DFT results

Q: What does WC give for VW (Pm-3m, #221)?
A: The volume is 14.3 Å³ per atom.

Task: estimate the r2SCAN result for PbZn4S4Te (R3m, #160).
Answer: energy of formation -0.72 eV per atom

Q: What does SevenNet-l3i5 (machine-learned potential) give for TiCu3Ga4 (P4/mmm, #123)?
A: The lowest optical phonon at the zone centre (negative if imaginary) is -60.71 cm⁻¹.

Task: estimate the PET-OMat-S (machine-learned potential) result for Zr2AlSi2 (C2/c, #15) (remark: without LO-TO splitting).
Answer: top optical phonon 437 cm⁻¹

Q: What does PBEsol give for LuTeF (R-3m)?
A: The energy of formation is -2.42 eV per atom.

Task: estimate the r2SCAN result for Ta2HfMoP4 (P3m1, #156) (in the Ta2NbMoP4 lattice).
Answer: density of states within about 0.2 eV of the Fermi level 0.252 states/eV per atom

Task: estimate the r2SCAN result for ZrNi2Hg3 (P6/mmm, #191).
Answer: density 12.22 g/cm³, mean distance to the nearest neighbour 2.721 Å, lattice constant a 5.511 Å, lattice constant c 4.185 Å and mean distance from the Hg site to its 8 nearest neighbours 2.692 Å

Q: What does GW (G0W0 from r²SCAN) give for ZnGa2SiN4 (I-42m, #121)?
A: The calculated smallest direct gap is 4.194 eV.

Q: What does HSE12s give for Ba2ZnO3 (Immm, #71)?
A: The calculated smallest direct gap is 2.321 eV.

Task: estimate the LDA+U result for BaSrCd2O2S2 (P3m1, #156).
Answer: calculated smallest direct gap 1.740 eV

Q: What does vdW-DF3-opt2 give for SrIrGe3 (I4mm, #107)?
A: The volume is 20.2 Å³ per atom.

Q: What does HSE12 give for SiSeS (I212121, #24)?
A: The calculated band gap is 3.88 eV.

Task: estimate the r2SCAN result for Ga5AlN6 (P31m).
Answer: energy of formation -0.82 eV per atom

Task: estimate the r2SCAN result for LaZnPO (R-3m, #166).
Answer: calculated smallest direct gap 1.446 eV
In experiments on LaZnPO (P4/nmm), the band gap is 1.5 eV (approximate).

Task: estimate the HSE06 result for PbS2 (I4/mcm, #140) (+3.6% uniaxial deformation along [100]).
Answer: calculated smallest direct gap 1.400 eV, energy relative to the unstrained cell 3.474 meV/atom and uniaxial stress, positive in tension 1.310 GPa

Q: What does HSE06 give for Cd2SnGeP4 (I-4) (+2.4% biaxial strain in the (100) plane) (remark: without LO-TO splitting)?
A: The top optical phonon is 363 cm⁻¹.